First-principles data

Task: estimate the r2SCAN result for the substitutional-interstitial Ru-C pair (Ru on the Mo site) in Mo [Im-3m, No. 229] (108-site supercell).
Answer: Ru–C distance in the lowest-energy configuration found 1.92 Å

Q: What does HSE06 give for the hydrogen–magnesium complex (H_i–Mg_B) in h-BN [P63/mmc, No. 194] (at the measured lattice, charge -1, spin 1/2, about Cs symmetry, nucleus: N with 1 H at 1.02 Å, 2 B at 1.44 Å and 1 Mg at 2.17 Å, 3.69 Å from the atom with the most spin) (remark: this charge is never the stable one)?
A: The smallest-magnitude principal value of the ¹⁴N hyperfine tensor is 6.90 MHz, the ¹⁴N principal hyperfine coupling constant (middle by magnitude) is 6.91 MHz, the A(¹⁴N) principal value (largest in magnitude) is 11.4 MHz and the part of the ¹⁴N hyperfine constant a_iso due to core-electron spin polarization is -1.21 MHz.

Task: estimate the r2SCAN+rVV10 result for the band of the Ga-O stretch of OH bonded to Ga (mixed with the torsion of OH bonded to Ga; 10 modes per cell) on GaN(0001) with 0.75 ML OH and 0.25 ML H2O on the top-layer Ga atoms (1.0 nm² cell) (remark: the slab has an unscreened polarization field).
Answer: bond length averaged over the stretching bonds 1.849 Å and Cartesian interatomic force constant along the bond 14.4 eV/Å²

Task: estimate the r2SCAN ΔSCF on r2SCAN+rVV10 geometries result for a C atom (in C12H33N4Zr; bonded to 3 H and C; one of 4 alike) of reacted Zr(NEtMe)4 (turned into C12H33N4Zr (with H from the slab, on Ga and O)) on non-crystalline InGaZnO4 carrying 6.9 OH per nm² of surface (coverage 0.43 per nm²) (remark: its lab check passed, but had no case like this; one small patch, and a learned potential made the glass; the surface is metastable, as it has a lower form; other products may be lower).
Answer: C 1s BE (vs. E_vac of the adsorbate-free surface, one-point calibration to experiment) 289.56 eV

Q: What does LAK on r2SCAN geometries give for an O atom (bonded to 4 In; 2.80 Å from the defect) at an O vacancy holding two H (charge 0; as two H on metals; the missing O was bonded to 4 In; nearest metals In at 2.1 Å, In at 2.2 Å, In at 2.3 Å, In at 2.4 Å and Ga at 3.2 Å) in In-Ga-Zn oxide (amorphous, 4:1:1 metal atomic ratio) (remark: such values missed their lab check; a learned potential made the glass; the sign means little, as η is near 1)?
A: The ¹⁷O NMR quadrupolar coupling parameter C_Q is 2.51 MHz.

Q: What does LAK on r2SCAN geometries give for a Zn atom (bonded to 4 O; 3.94 Å from the defect) at interstitial H (charge -1; as a hydroxyl; nearest metals Ga at 2.4 Å, Ga at 2.5 Å, Ga at 2.9 Å, Ga at 3.0 Å and Ga at 3.2 Å) in a-Ga-Zn-O (cation ratio Ga:Zn = 5:1) (remark: such values missed their lab check; a learned potential made the glass; metals trap two of the electrons; includes a lasting rearrangement of the glass)?
A: The zinc-67 quadrupolar coupling C_Q is -26.2 MHz.

Task: estimate the r2SCAN+rVV10 on rev-vdW-DF2 geometries result for an ordered monolayer of the carboxylic acid C9H18O2 (R-COOH → RCOO* + ½ H2, R = octyl) on bare NiAl(110) surface (remark: not checked against measurements; a small difference, which magnifies errors).
Answer: differential reaction energy per molecule from 3.46 to 4.33 molecules/nm² (negative = favorable) -2.2 eV

Task: estimate the r2SCAN+rVV10 with HSE06 band edges + a polaron self-interaction correction result for Au on Cd's site in wurtzite CdS [P63mc] (remark: spin-orbit coupling matters here, and is left out; less sure for a partly filled d or f shell; may be too deep; this method missed its lab check).
Answer: acceptor ionization energy (0/-1) 1.09 eV and transition level ε(0/-1) measured down from the CBM 1.14 eV

Q: What does PBEsol ΔSCF on r2SCAN+rVV10 geometries give for a Cl atom (bonded to Cl, and to Hf of the surface) of intact adsorbed Cl2 on HfO2(-111) (monoclinic, clean surface) (coverage 0.76 per nm²) (remark: its lab check passed, but had no case like this; at best metastable, as a reacted form is lower; less sure, as electrons probably drifted into a level that the hole pulls down)?
A: The Cl 2p3/2 BE (vs. E_vac of the adsorbate-free surface, one-point calibration to experiment) is 206.29 eV.

Task: estimate the HSE06 ΔSCF on r2SCAN geometries result for the silicon–magnesium complex (Si_Al–Mg_Al) in α-Al2O3 (charge 0, atom: Mg with 6 O at 1.93 to 2.11 Å, part of the defect) (remark: such values missed their lab check, which had only other elements; the frozen core may make Mg's shifts 10 to 20% too large).
Answer: Mg 2p core-level binding energy shift relative to substitutional Mg on the Al site in charge state -1 0.55 eV

Q: What does ωB97M-V/SMD//B3LYP-D4 give for the intermediate of acidic H3O⁺ hydrolysis breaking the In–As bond of the InAs model cluster In(OH)2(H2O)-AsH2 in water (2 further explicit waters, etchant at 1 mol/L, hydrolysis; at this point: with the bond whole and no new group other than water on the metal)?
A: The WBI(In–As_leaving) is 0.62, the intrinsic atomic orbital (IAO) charge on the In center is 1.49 e and the IAO charge q(As) of the leaving atom is 0.34 e.

Task: estimate the HSE06 result for platinum replacing titanium in rutile (O2Ti) (charge +2, spin 1, about C1 symmetry, nucleus: O with 3 Ti at 1.91 to 2.00 Å, 2.76 Å from the atom with the most spin).
Answer: isotropic hyperfine interaction with the oxygen-17 nucleus -2.28 MHz, anisotropic ¹⁷O hyperfine coupling constant b (A∥ = a + 2b) -1.70 MHz, electric quadrupole interaction constant eQV_zz/h of O-17 1.84 MHz, asymmetry parameter of the electric-field-gradient (EFG) tensor 0.86, ∫(ρ↑ − ρ↓) dV over the atom's Voronoi cell 0.022 electrons and site-projected net spin of s character (PAW sphere) 0.001 electrons